First-principles data

* tetragonal Ba2Mg4Cu2ZnCd [P4mm]: hybrid DFT (HSE06) E_f -0.11 eV per atom